First-principles data

Sn3Te4 (P21/c) / DFT (LDA) / average DOS within approximately ±0.4 eV of the Fermi level: 0.512 states/eV per atom
BiGa2FeO6 (R3) / DFT (r2SCAN) (remark: not the ground state) / C33: 248.1 GPa / C44: 62.24 GPa / largest atomic spin magnetic moment: 4.047 Bohr magnetons / Poisson's ratio (Hill): 0.320 / aggregate compressional wave velocity V_P: 5.954 km s⁻¹ / S-wave velocity of the polycrystalline material: 3.061 km s⁻¹